With PBEsol+SOC, we obtain for the (11-20) surface of LiCeCu2P2 (space group P-3m1) (5.9 Å film) a net moment of 0.11 μB/atom.
With r²SCAN, we obtain for the (001) face of Ti-Rh compound Ti3Rh (space group Cmcm, #63) (4.4 Å film) a surface energy of 2.11 J/m2.
With HSE06, we obtain for Mg5STe2Se2 (space group Cm, #8) a calculated band gap of 2.88 eV.
Calculations on a manganese dopant on a rhodium site (12-fold site) in Rh-Cu-Ga compound Rh3CuGa4 (space group C2/m, #12) (1 in 12) with r²SCAN yield a lattice constant a of 5.742 Å, a lattice constant b of 5.741 Å, a lattice constant c of 7.214 Å, a mean distance from the doped site to its 12 nearest neighbours of 2.717 Å and a change in volume per atom of 0.254 %.
Calculations on a thin film exposing the (001) face of Mg-Zr compound MgZr (about 10 Å thick ({100} on the underlying cubic axes), with Ag for the outermost Mg) with r²SCAN (remark: doubtful) yield a density of states within about 0.2 eV of the Fermi level of 0.451 states/eV per atom.
With HSE06, we obtain for the (11-20) face of Ca-Au-Ag-Al compound CaAu2AgAl2 (space group P-3m1, #164) (8.9 Å film) a work function of 4.13 eV.
With PBEsol, we obtain for the (010) face of Pd-Au compound Pd4Au3 (space group Immm, #71) (5.9 Å film) a surface energy of 1.71 J/m2.
Calculations on a neutral cadmium vacancy in KCdCO3F (space group P-6c2, #188) (42-atom cell, from the pure elements) with optB88-vdW (remark: doubtful: it includes the strain energy of another functional's geometry) yield a defect formation energy of 5.16 eV.
With PBEsol, we obtain for neutral silver on the aluminum site (site 4 of 4) in Ag-Ga-Al compound AgGa2Al5 (space group C2/m, #12) (32-atom cell, from the pure elements) a defect formation energy of -0.11 eV.
With PBEsol, we obtain for a thin film exposing the (001) face of Ba-Pd-Cu compound Ba3Pd3Cu (about 15 Å thick (on the ordered crystal's own axes), with Pt for the outermost Pd) a work function of 2.49 eV.
Calculations on a calcium dopant on a zinc site in sanmartinite (zinc tungstate) (1 in 4) with N12 yield a calculated widest gap near the Fermi level of 3.319 eV and a calculated gap between filled and empty levels of 3.319 eV.
Calculations on neutral copper on the silver site (next to 6 Ag and 6 Cu) in Ag-Cu compound Ag5Cu4 (space group P31m, #157) (27-atom cell, Ag-rich) with r²SCAN yield a defect formation energy of -0.17 eV.
With MS0, we obtain for the (110) face of Y-Ag compound Y3Ag8 (space group C2/m, #12) (7.6 Å film) (remark: doubtful: the cells may differ in a second way, such as a distortion that only some of them made, so their differences needn't come from the stated change) a work function of 3.75 eV.
With PBEsol, we obtain for the Ti-Co-Zn compound Ti4CoZn3 (space group P4/mmm, #123) a bulk modulus of 140 GPa.
Calculations on the (100) face of Pt-In compound PtIn5 (space group I4/mcm, #140) (10.5 Å film) with PBEsol yield a surface energy of 0.67 J/m2.
Calculations on Hf3S4Se2 (space group P31m) with r2SCAN+D3(BJ) yield a mean electron mass of 0.58 m_e.